Simulation summary

crystal  symmetry  case  method  remark  result  experiment
InGeSb  No. 198  -  TPSS  -  density of states within about 0.4 eV of the Fermi level 0.591 states/eV per atom  -
Ti-Rh compound TiRh  No. 65  -  DFT-PBEsol  -  density of states within about 0.4 eV of the Fermi level 0.972 states/eV per atom; Drude plasma energy (mean over directions) 5.034 eV; resistivity times mean free path, ρλ (mean over directions) 7.612 10⁻¹⁶ Ω m²  -
Sn2PbGeSe8  P2/m  -  rVV10  -  density of states within about 0.4 eV of the Fermi level 0.553 states/eV per atom; highest zone-centre vibration of the computed cell 181.6 cm⁻¹  -
PbNbP2O8  C2/m  -  DFT-r2SCAN  doubtful: a missing or small moment may come from starting with too little spin, or none  density of states within about 0.4 eV of the Fermi level 0.351 states/eV per atom  -
niobium rhenium molybdenum selenide (NbReMo2Se8)  No. 25  (010) plane strained biaxially by +1.5%  TM  -  density of states within about 0.4 eV of the Fermi level 0.422 states/eV per atom  -
NbWRu6Si4  I4/mmm  -  DFT-r2SCAN  -  density of states within about 0.4 eV of the Fermi level 0.464 states/eV per atom  -
InAlZn4Sr2Si2  No. 5  -  AM05  -  density of states within about 0.4 eV of the Fermi level 0.239 states/eV per atom  -
Mg3Ni4Pd2Sb3  Imm2  -  DFT-r2SCAN  -  density of states within about 0.4 eV of the Fermi level 0.404 states/eV per atom; highest zone-centre vibration of the computed cell 280.4 cm⁻¹; energy of mixing from MgPd2Sb and MgNi2Sb in the Fm-3m structure 26.25 meV/atom  -
Pt4Sc2YLaMg2  No. 21  -  DFT-r2SCAN  -  density of states within about 0.4 eV of the Fermi level 0.665 states/eV per atom; highest zone-centre vibration of the computed cell 342.8 cm⁻¹; energy of mixing from MgLaScPt2 and MgYScPt2 in the I-4m2 structure 0.097 meV/atom  -
SrNiSi3  Fmm2  -  LDA (VWN)  -  density of states within about 0.4 eV of the Fermi level 0.314 states/eV per atom  -
Mn2CoPt9  P-3m1  -  optB88-vdW  not the ground state  density of states within about 0.4 eV of the Fermi level 1.013 states/eV per atom; spin polarisation near the Fermi level -15.11 %; largest spin moment on one atom 3.666 μB  -
calcium tantalum niobium phosphide (Ca4TaNbP6)  No. 5  -  DFT-r2SCAN  -  density of states within about 0.4 eV of the Fermi level 0.131 states/eV per atom  -
Ag-Al compound Ag4Al  No. 87  -  DFT (LDA)  -  density of states within about 0.4 eV of the Fermi level 0.264 states/eV per atom  -
Y6AsPSe4  C2/m  -  N12  -  density of states within about 0.4 eV of the Fermi level 0.400 states/eV per atom  -
Ge3C  No. 115  -  GFN1-xTB (tight binding)  -  density of states within about 0.4 eV of the Fermi level 0.098 states/eV per atom; energy of mixing from Ge and C in the Fd-3m structure 783.0 meV/atom  -
TaNbNi4Al6  I4/mmm  -  optPBE-vdW  -  density of states within about 0.4 eV of the Fermi level 0.436 states/eV per atom  -
zirconium titanium lead oxide (ZrTiPbO2)  No. 63  -  TM  -  density of states within about 0.4 eV of the Fermi level 0.529 states/eV per atom; spin polarisation near the Fermi level 39.74 %; largest spin moment on one atom 0.718 μB  -
V3Ag2  Fmmm  -  WC  -  density of states within about 0.4 eV of the Fermi level 0.839 states/eV per atom  -
Ge5C  No. 44  -  optB88-vdW  -  density of states within about 0.4 eV of the Fermi level 0.076 states/eV per atom  -
Zr-Fe-Ni-Co compound Zr8FeNiCo2  No. 89  -  HISS+SOC  -  density of states within about 0.4 eV of the Fermi level 0.658 states/eV per atom; energy of mixing from Zr4FeCo and Zr4NiCo in the I422 structure 7.871 meV/atom  -
Ni2PtAg3Bi6  R-3  -  DFT-r2SCAN  -  density of states within about 0.4 eV of the Fermi level 0.373 states/eV per atom  -
Nb8TeS3  I4mm  -  r2SCAN+D3(BJ)  -  density of states within about 0.4 eV of the Fermi level 0.580 states/eV per atom; highest zone-centre vibration of the computed cell 329.4 cm⁻¹; energy of mixing from Nb2Te and Nb2S in the P4/nmm structure 10.31 meV/atom  -
Nb-V compound NbV2  No. 227  -  DFT-HSE06  -  density of states within about 0.4 eV of the Fermi level 1.059 states/eV per atom  -
Au  I4/mmm  -  DFT-r2SCAN  doubtful: it relaxed to a cell whose proportions differ from the given one's by over 8%  density of states within about 0.4 eV of the Fermi level 0.266 states/eV per atom; Drude plasma energy (mean over directions) 9.212 eV; resistivity times mean free path, ρλ (mean over directions) 8.542 10⁻¹⁶ Ω m²  Au (Fm-3m): plasma energy = 8.6 eV (Drude fit to optical data)
Hf3SnSe8  P-3m1  -  r2SCAN+rVV10  -  density of states within about 0.4 eV of the Fermi level 0.163 states/eV per atom  -
W-Nb compound WNb  No. 11  -  DFT-r2SCAN  -  density of states within about 0.4 eV of the Fermi level 0.712 states/eV per atom; highest zone-centre vibration of the computed cell 266.5 cm⁻¹  -
Sn4S5Te3  No. 156  -  rVV10  -  density of states within about 0.4 eV of the Fermi level 0.383 states/eV per atom; shear modulus (Hill average) 11.04 GPa; Young's modulus (Hill average) 29.79 GPa; elastic constant C11 71.88 GPa; elastic constant C12 37.43 GPa; elastic constant C13 19.67 GPa  -
cadmium tin sulfide (CdSnS2)  No. 123  -  rev-vdW-DF2  -  density of states within about 0.4 eV of the Fermi level 0.168 states/eV per atom  -
Sr6InGa2Si3  C2  -  DFT-PBEsol  -  density of states within about 0.4 eV of the Fermi level 0.488 states/eV per atom; shear modulus (Hill average) 27.72 GPa; Young's modulus (Hill average) 67.20 GPa; highest zone-centre vibration of the computed cell 258.4 cm⁻¹; energy of mixing from Sr2InSi and Sr2GaSi in the Amm2 structure 3.217 meV/atom; Poisson's ratio (Hill average) 0.212  -
Ag-Pd-Sn compound AgPd2Sn  No. 123  -  optB88-vdW  -  density of states within about 0.4 eV of the Fermi level 0.432 states/eV per atom  -
strontium copper oxide (SrCu2O3)  No. 59  -1.5% strain applied along the [001] axis  optB88-vdW  -  density of states within about 0.4 eV of the Fermi level 0.297 states/eV per atom  -
AlB2P3  No. 156  at 5 GPa  HSE03  -  density of states within about 0.4 eV of the Fermi level 0.078 states/eV per atom  -